Simulation summary

| crystal | symmetry | functional | result |
|---|---|---|---|
| Na2MgNi6O14 | C2, No. 5 | r2SCAN+rVV10 | G 36.4 GPa; Young's modulus 95.6 GPa |
| Ca3Ni | Pnma, No. 62 | PBE | ρ 2.46 g/cm^3; formation energy ΔE_cp relative to the most competing phases -4 meV atom⁻¹; crystal binding energy relative to isolated atoms 2.70 eV/atom; electronic density of states at the Fermi level N(E_F) 0.62 per eV per atom |